Calculated properties

formula & symmetry & case & functional & remark & surface energy [J/m²] \\
\hline
N$_{5}$Sc$_{4}$Ta & C2/m & (1 0 1) surface & r²SCAN+rVV10 & - & 1.77 \\
As$_{3}$CV$_{5}$ & P6$_{3}$/mcm & (0001) surface & DFT-r2SCAN & - & 1.16 \\
HgS$_{4}$Zn$_{3}$ & Pmn2$_{1}$ & (1 2 0) surface & r²SCAN+rVV10 & - & 0.53 \\
Be$_{5}$Se$_{2}$Te$_{3}$ & I$\bar{4}$m2 & (1 0 1) surface & r²SCAN+rVV10 & - & 0.69 \\
AlGaSb$_{2}$ & I$\bar{4}$2d & (1 1 0) surface & r²SCAN+rVV10 & - & 0.72 \\
BaGa2I6 & P42/m & (100) surface & r²SCAN+rVV10 & - & 0.19 \\
Bi$_{3}$O$_{28}$SbY$_{12}$ & C2/m & (2 0 1) surface & DFT-r2SCAN & - & 1.06 \\
Ag$_{4}$Se$_{5}$Te & P1 & (1 $\bar{1}$ 0) surface & DFT-r2SCAN & - & 0.19 \\
In2SiSe & I-42d & (102) surface & DFT-r2SCAN & - & 0.61 \\
CuGa$_{2}$In$_{3}$Rh$_{6}$ & Cmmm & (1 0 0) surface & DFT-r2SCAN & - & 1.58 \\
Sc2GeSe4 & Fd-3m & (100) surface & r²SCAN+rVV10 & - & 0.58 \\
Fe$_{5}$Nd$_{3}$O$_{12}$ & Ia$\bar{3}$d & (2 1 1) surface & r²SCAN+U & may be polar & 1.55 \\